Task: estimate the rMS-RPBEl result for a film, in (100) orientation, of Ti2C (about 10 Å thick, with Zr for the outermost Ti).
Answer: N(E) within ~0.2 eV of EF 0.714 states/eV per atom, spin polarization around the Fermi energy 12.81 % and highest spin magnetic moment among all atomic sites 0.249 μ_B

Q: What does r²SCAN+SOC give for the (110) surface of ScTe in P4/nmm (11.3 Å film)?
A: The N(E) within ~0.2 eV of EF is 0.689 states/eV per atom.

Task: estimate the DFT (r2SCAN) result for the (100) surface of Ti4MoIr3 in I4/mmm (8.8 Å film).
Answer: N(E) within ~0.2 eV of EF 0.626 states/eV per atom

Task: estimate the hybrid DFT (HSE06) result for a Sc2CrC2(001) slab in C2/m (11.0 Å film).
Answer: N(E) within ~0.2 eV of EF 0.441 states/eV per atom

Q: What does vdW-DF3-opt2 give for Ti5In2Bi in I4/mmm?
A: The N(E) within ~0.2 eV of EF is 0.926 states/eV per atom.

Q: What does DFT (r2SCAN) give for a ScAg8(110) slab in I4/mmm (18.3 Å film)?
A: The N(E) within ~0.2 eV of EF is 0.462 states/eV per atom.

Task: estimate the hybrid DFT (HSE06) result for a (001) film of ScHfAg (about 12 Å thick ({001} on the underlying tetragonal axes)).
Answer: N(E) within ~0.2 eV of EF 0.948 states/eV per atom

Q: What does hybrid DFT (HSE06) give for an In3Se2S2(110) slab in C2/m (3.7 Å film)?
A: The N(E) within ~0.2 eV of EF is 0.613 states/eV per atom.

Q: What does DFT (PBEsol) give for the (010) surface of Ir5RhAl6 in Cmmm (19.0 Å film)?
A: The N(E) within ~0.2 eV of EF is 0.264 states/eV per atom.

Q: What does DFT (r2SCAN) give for a VO(001) slab in P4/nmm (4.5 Å film)?
A: The N(E) within ~0.2 eV of EF is 0.570 states/eV per atom, the spin polarization around the Fermi energy is 58.18 % and the highest spin magnetic moment among all atomic sites is 2.081 μ_B.

Task: estimate the DFT (r2SCAN) result for the (110) surface of TaNbVW in F-43m (4.5 Å film).
Answer: N(E) within ~0.2 eV of EF 1.590 states/eV per atom

Q: What does DFT (r2SCAN) give for a film, in (100) orientation, of FePt2Ni (about 9 Å thick, with Ru for the outermost Fe)?
A: The N(E) within ~0.2 eV of EF is 0.840 states/eV per atom, the spin polarization around the Fermi energy is -51.80 % and the highest spin magnetic moment among all atomic sites is 3.416 μ_B.

Q: What does BEEF-vdW give for a Fe8Ga(110) slab in I4/mmm (17.9 Å film)?
A: The N(E) within ~0.2 eV of EF is 1.016 states/eV per atom, the spin polarization around the Fermi energy is -45.98 % and the highest spin magnetic moment among all atomic sites is 2.674 μ_B.

Q: What does DFT (PBEsol) give for Mg4Pt2PdAu in R-3m?
A: The N(E) within ~0.2 eV of EF is 0.366 states/eV per atom, the stiffness matrix element C11 is 186.5 GPa, the stiffness matrix element C12 is 92.02 GPa, the stiffness matrix element C13 is 66.06 GPa, the stiffness matrix element C33 is 211.0 GPa and the stiffness matrix element C44 is 21.86 GPa.

Task: estimate the DFT (PBEsol) result for a LaZnAsN(11-20) slab in R3m (4.0 Å film).
Answer: N(E) within ~0.2 eV of EF 0.876 states/eV per atom

Q: What does r²SCAN+SOC give for the (11-20) surface of Hf3RhS6 in R-3 (12.1 Å film)?
A: The N(E) within ~0.2 eV of EF is 0.308 states/eV per atom.

Task: estimate the optPBE-vdW result for the (100) surface of PtZn3 in I4/mmm (9.5 Å film) (remark: doubtful).
Answer: N(E) within ~0.2 eV of EF 0.251 states/eV per atom

Q: What does DFT (r2SCAN) give for Ta2Co in I4/mcm?
A: The N(E) within ~0.2 eV of EF is 0.833 states/eV per atom.

Q: What does DFT (LDA) give for Cu3Al4 in R3m?
A: The N(E) within ~0.2 eV of EF is 0.334 states/eV per atom.

Task: estimate the MS1 result for the (11-20) surface of SrNiCu2 in R3m (4.1 Å film).
Answer: N(E) within ~0.2 eV of EF 0.560 states/eV per atom

Q: What does PBEsol+SOC give for a Hf2Mn3Ge(10-10) slab in P63/mmc (4.3 Å film) (remark: doubtful)?
A: The N(E) within ~0.2 eV of EF is 1.860 states/eV per atom, the highest spin magnetic moment among all atomic sites is 0.119 μ_B and the largest magnitude of the atomic orbital moment μL is 0.002 μ_B.

Q: What does DFT (LDA) give for Ca2Ir2In in P4/mbm?
A: The N(E) within ~0.2 eV of EF is 0.314 states/eV per atom.

Q: What does DFT (r2SCAN) give for a sheet of NbW2MoS8 in Pm (2 layers)?
A: The N(E) within ~0.2 eV of EF is 0.280 states/eV per atom.

Task: estimate the DFT (r2SCAN) result for the (010) surface of Sr3Pd2Sn3 in C2/m (4.7 Å film) (remark: doubtful).
Answer: N(E) within ~0.2 eV of EF 0.382 states/eV per atom

Q: What does hybrid DFT (HSE06) give for a Ca3Pd4Bi2(110) slab in C2/m (8.4 Å film)?
A: The N(E) within ~0.2 eV of EF is 0.297 states/eV per atom.

Q: What does DFT (LDA) give for Ti4AuIn3 in P4/mmm?
A: The N(E) within ~0.2 eV of EF is 0.905 states/eV per atom.

Task: estimate the DFT (r2SCAN) result for MgScZn3 in Cmcm.
Answer: N(E) within ~0.2 eV of EF 0.492 states/eV per atom

Q: What does rev-vdW-DF2 give for a film, in (110) orientation, of NiAu2Zn (about 8 Å thick)?
A: The N(E) within ~0.2 eV of EF is 0.482 states/eV per atom.

Task: estimate the hybrid DFT (HSE06) result for a LaCoPdP2(110) slab in P4/nmm (8.2 Å film).
Answer: N(E) within ~0.2 eV of EF 0.423 states/eV per atom

Q: What does DFT (r2SCAN) give for TaNbMoP3 in Amm2?
A: The N(E) within ~0.2 eV of EF is 0.289 states/eV per atom.

Task: estimate the r²SCAN+SOC result for a CuGe2As3(010) slab in Imm2 (5.9 Å film).
Answer: N(E) within ~0.2 eV of EF 0.218 states/eV per atom

Q: What does DFT (PBEsol) give for Mg2InBi in Pmmn (remark: doubtful)?
A: The N(E) within ~0.2 eV of EF is 0.420 states/eV per atom.